La-doped wurtzite Al0.67Sc0.33N with La on 12.5% of cation sites (unstressed, one Al26Sc16La6N48 SQS, uniform polarity inversion across the flat-layer hexagonal state) was studied in LDA (remark: not checked against measurements), where its activation barrier for ferroelectric switching equals 99.1 meV per formula unit, its ΔE between final and initial polarization states, E_final − E_initial, with dopants kept on their original sites equals 20.1 meV per formula unit and its spontaneous polarisation along c, taken as half the switched charge equals 99.6 μC cm⁻².
Within r2SCAN, wurtzite AlN with In on 16.7% of the cation sites ((0001) film at -1% biaxial strain, one quasi-random Al40In8N48 cell, lowest unconstrained path found for polarization reversal in 48 formula units) (remark: not checked against measurements) is found to have an activation barrier for ferroelectric switching of 96.9 meV per formula unit.
Within r2SCAN, wurtzite AlN with Mg on 16.7% of the cation sites and Ta on 8.33% of the cation sites ((0001) film at -1% biaxial strain, one quasi-random Al36Mg8Ta4N48 cell, lowest unconstrained path found for polarization reversal in 48 formula units) (remark: not checked against measurements) is found to have an activation barrier for ferroelectric switching of 82.3 meV per formula unit.
Within LDA, wurtzite Al0.75Sc0.25N with Y on 16.7% of the cation sites ((0001) film at -3% biaxial strain, one quasi-random Al28Sc12Y8N48 cell, uniform polarization reversal through the layered hexagonal structure) (remark: not checked against measurements) is found to have an activation barrier for ferroelectric switching of 360.7 meV per formula unit and a ΔE between final and initial polarization states, E_final − E_initial, with dopants kept on their original sites of -2.8 meV per formula unit.
orthorhombic Pca2_1 Hf0.5Zr0.5O2 with Gd and Sc on 6.25% and 6.25% of the cation sites and compensating V_O on 3.12% of the O sites (zero stress, one Hf14Zr14Gd2Sc2O62 SQS supercell, coherent switching, oxygen moving across the cation planes, Pbcm pathway) was studied in r²SCAN+rVV10 (remark: not checked against measurements; the polar phase is strongly distorted), where its activation barrier for ferroelectric switching equals 162.7 meV per formula unit, its ΔE between final and initial polarization states, E_final − E_initial, with dopants kept on their original sites equals 36.0 meV per formula unit and its spontaneous polarisation along c, taken as half the switched charge equals 72.9 μC cm⁻².
Within PBEsol, polar orthorhombic (Pca21) HfO2 with La on 6.25% of the cation sites, Ce on 3.12% of the cation sites and compensating vacancies on 1.56% of the O sites (stress-free, one quasi-random Hf29La2CeO63 cell, uniform polarization reversal through the tetragonal structure) (remark: not checked against measurements; the tetragonal structure is distorted) is found to have an activation barrier for ferroelectric switching of 59.1 meV per formula unit, a ΔE between final and initial polarization states, E_final − E_initial, with dopants kept on their original sites of 31.3 meV per formula unit and a spontaneous polarisation along c, taken as half the switched charge of 46.3 μC cm⁻².
polar orthorhombic (Pca21) ZrO2 (film orientation (111), biaxial strain -2%, switching mode uniform, path via tetragonal) was studied in r2SCAN (remark: not checked against measurements), where its activation barrier for ferroelectric switching equals 31.0 meV per formula unit and its spontaneous polarisation along c, taken as half the switched charge equals 56.1 μC cm⁻².
Within PBEsol, polar orthorhombic Hf0.5Zr0.5O2 (space group 29) with cation-site La at 6.25% and compensating O vacancies on 1.56% of the O sublattice ((111) film, -1% biaxial strain, one Hf15Zr15La2O63 SQS, lowest-barrier unconstrained switching path found, 32 f.u.) (remark: not checked against measurements) is found to have an activation barrier for ferroelectric switching of 38.1 meV per formula unit.
wurtzite GaN with Sc on 25% of the cation sites ((0001) film at -3% biaxial strain, one quasi-random Ga36Sc12N48 cell, lowest unconstrained path found for polarization reversal in 48 formula units) was studied in PBEsol (remark: not checked against measurements), where its activation barrier for ferroelectric switching equals 100.5 meV per formula unit.
Within r2SCAN, polar orthorhombic (Pca21) HfO2 with Sr on 3.12% of the cation sites and compensating vacancies on 1.56% of the O sites ((111) film at +2% biaxial strain, one quasi-random Hf31SrO63 cell, uniform polarization reversal with oxygen crossing the cation planes, through Pbcm) (remark: not checked against measurements) is found to have an activation barrier for ferroelectric switching of 178.0 meV per formula unit, a ΔE between final and initial polarization states, E_final − E_initial, with dopants kept on their original sites of -1.2 meV per formula unit and a spontaneous polarisation along c, taken as half the switched charge of 71.4 μC cm⁻².
Within LDA, polar orthorhombic (Pca21) ZrO2 with Lu on 6.25% of the cation sites and Ta on 6.25% of the cation sites (stress-free, one quasi-random Zr28Lu2Ta2O64 cell, uniform polarization reversal through the tetragonal structure) (remark: not checked against measurements; probably an upper bound) is found to have an activation barrier for ferroelectric switching of 37.5 meV per formula unit.
polar orthorhombic (Pca21) HfO2 with Si on 6.25% of the cation sites ((111) film at +1% biaxial strain, one quasi-random Hf30Si2O64 cell, uniform polarization reversal with the polar and spacer layers swapping roles) was studied in r2SCAN (remark: not checked against measurements), where its activation barrier for ferroelectric switching equals 11.3 meV per formula unit, its ΔE between final and initial polarization states, E_final − E_initial, with dopants kept on their original sites equals 0.0 meV per formula unit and its spontaneous polarisation along c, taken as half the switched charge equals 33.5 μC cm⁻².
Within LDA, polar orthorhombic HfO2 (space group 29) with cation-site Ba at 3.12% and compensating O vacancies on 1.56% of the O sublattice (zero pressure, single Hf31BaO63 SQS realization, lowest switching path found with all atoms free to move independently, 32 f.u.) (remark: not checked against measurements) is found to have an activation barrier for ferroelectric switching of 53.8 meV per formula unit.
Within r2SCAN, polar orthorhombic (Pca21) ZrO2 with Y on 6.25% of the cation sites and Ta on 6.25% of the cation sites ((001) film at +2% biaxial strain, one quasi-random Zr28Y2Ta2O64 cell, uniform polarization reversal with oxygen crossing the cation planes, through Pbcm) (remark: not checked against measurements) is found to have an activation barrier for ferroelectric switching of 157.0 meV per formula unit, a ΔE between final and initial polarization states, E_final − E_initial, with dopants kept on their original sites of -0.4 meV per formula unit and a spontaneous polarisation along c, taken as half the switched charge of 73.7 μC cm⁻².
polar orthorhombic Hf0.5Zr0.5O2 (space group 29) with cation-site Ca at 3.12% and compensating O vacancies on 1.56% of the O sublattice ((111) film, +1% biaxial strain, one Zr16Hf15CaO63 SQS, lowest-barrier unconstrained switching path found, 32 f.u.) was studied in LDA (remark: not checked against measurements), where its activation barrier for ferroelectric switching equals 28.5 meV per formula unit.
Ce-doped polar orthorhombic Hf0.25Zr0.75O2 (Pca2₁) with Ce on 3.12% of cation sites (zero stress, single Zr24Hf7CeO64 SQS, homogeneous polarization switching via the tetragonal phase) was studied in r²SCAN+rVV10 (remark: not checked against measurements), where its activation barrier for ferroelectric switching equals 44.9 meV per formula unit, its ΔE between final and initial polarization states, E_final − E_initial, with dopants kept on their original sites equals -0.1 meV per formula unit and its spontaneous polarisation along c, taken as half the switched charge equals 52.6 μC cm⁻².